wurtzite AlN, Mg_Al-H_i complex, most stable geometry for each charge state | HSEsol (remark: not checked against measurements) | lowest principal value of the elastic dipole (positive if it expands the crystal) (charge 0) 6.7 eV | middle principal value of the elastic dipole (positive if it expands the crystal) (charge 0) 9.2 eV | highest principal value of the elastic dipole (positive if it expands the crystal) (charge 0) 10.7 eV
beta-Si3N4 (P63/m, no. 176), Sb_N, most stable geometry for each charge state | r2SCAN meta-GGA (remark: not checked against measurements) | lowest principal value of the elastic dipole (positive if it expands the crystal) (charge 0) 8.2 eV | middle principal value of the elastic dipole (positive if it expands the crystal) (charge 0) 26.4 eV | highest principal value of the elastic dipole (positive if it expands the crystal) (charge 0) 41.1 eV
4H-SiC, As_Si-V_Si complex, ground-state configuration along the migration path | DFT (PBEsol) (remark: a rival form or path lies close; not checked against measurements) | lowest principal value of the elastic dipole (positive if it expands the crystal) (charge +1, Fermi level at the valence band top) -26.5 eV | middle principal value of the elastic dipole (positive if it expands the crystal) (charge +1, Fermi level at the valence band top) -2.4 eV | highest principal value of the elastic dipole (positive if it expands the crystal) (charge +1, Fermi level at the valence band top) 1.2 eV
monoclinic HfO2 (P21/c), Cr on Hf's site, in its lowest form at each charge | r2SCAN meta-GGA (remark: the supercell may bias an open shell's anisotropy; not checked against measurements) | lowest principal value of the elastic dipole (positive if it expands the crystal) (charge 0) -13.7 eV | middle principal value of the elastic dipole (positive if it expands the crystal) (charge 0) -5.3 eV | highest principal value of the elastic dipole (positive if it expands the crystal) (charge 0) 0.3 eV
alpha-quartz SiO2 (P3221), Re on Si's site, in its lowest form at each charge | r2SCAN meta-GGA (remark: the supercell may bias an open shell's anisotropy; not checked against measurements) | lowest principal value of the elastic dipole (positive if it expands the crystal) (charge 0) -0.2 eV | middle principal value of the elastic dipole (positive if it expands the crystal) (charge 0) 3.4 eV | highest principal value of the elastic dipole (positive if it expands the crystal) (charge 0) 7.3 eV
diamond cubic Si (Fd-3m, no. 227), C_Si-F_i complex, most stable geometry for each charge state | r2SCAN meta-GGA | lowest principal value of the elastic dipole (positive if it expands the crystal) (charge -1, Fermi level at the valence band top) -11.4 eV | middle principal value of the elastic dipole (positive if it expands the crystal) (charge -1, Fermi level at the valence band top) -10.7 eV | highest principal value of the elastic dipole (positive if it expands the crystal) (charge -1, Fermi level at the valence band top) -10.2 eV
InGaZnO4 (P2/m, no. 10), Zn_Ga-H_i complex, no cation disorder, lowest-energy defect geometry at each charge | r2SCAN meta-GGA (remark: not checked against measurements) | lowest principal value of the elastic dipole (positive if it expands the crystal) (charge 0) 5.2 eV | middle principal value of the elastic dipole (positive if it expands the crystal) (charge 0) 5.7 eV | highest principal value of the elastic dipole (positive if it expands the crystal) (charge 0) 8.9 eV
bixbyite In2O3 (Ia-3, no. 206), F_O-Mg_In complex, most stable geometry for each charge state | DD-r2SCAN (remark: not checked against measurements) | lowest principal value of the elastic dipole (positive if it expands the crystal) (charge 0) -4.8 eV | middle principal value of the elastic dipole (positive if it expands the crystal) (charge 0) -3.8 eV | highest principal value of the elastic dipole (positive if it expands the crystal) (charge 0) -3.0 eV
hexagonal La2O3 (P-3m1, no. 164), H_i, most stable geometry for each charge state | r2SCAN meta-GGA (remark: not checked against measurements) | lowest principal value of the elastic dipole (positive if it expands the crystal) (charge +1, Fermi level at the valence band top) 1.7 eV | middle principal value of the elastic dipole (positive if it expands the crystal) (charge +1, Fermi level at the valence band top) 4.5 eV | highest principal value of the elastic dipole (positive if it expands the crystal) (charge +1, Fermi level at the valence band top) 7.7 eV
HfZrO4 (Pc), Al on Zr's site next to a vacancy of O, an ordered alloy, in its lowest form at each charge | HSE06 hybrid DFT (remark: the supercell may bias an open shell's anisotropy; not checked against measurements) | lowest principal value of the elastic dipole (positive if it expands the crystal) (charge 0) -17.3 eV | middle principal value of the elastic dipole (positive if it expands the crystal) (charge 0) -10.7 eV | highest principal value of the elastic dipole (positive if it expands the crystal) (charge 0) -1.4 eV
alpha-Al2O3 (R-3c), interstitial N, in its lowest form at each charge | r2SCAN meta-GGA (remark: the supercell may bias an open shell's anisotropy; not checked against measurements) | lowest principal value of the elastic dipole (positive if it expands the crystal) (charge 0) 10.5 eV | middle principal value of the elastic dipole (positive if it expands the crystal) (charge 0) 12.5 eV | highest principal value of the elastic dipole (positive if it expands the crystal) (charge 0) 28.7 eV
Si2N2O (Cmc21), interstitial Li, in the lowest form on its migration path | DFT (PBEsol) (remark: not checked against measurements) | lowest principal value of the elastic dipole (positive if it expands the crystal) (charge +1, Fermi level at the valence band top) -7.0 eV | middle principal value of the elastic dipole (positive if it expands the crystal) (charge +1, Fermi level at the valence band top) -6.7 eV | highest principal value of the elastic dipole (positive if it expands the crystal) (charge +1, Fermi level at the valence band top) -5.8 eV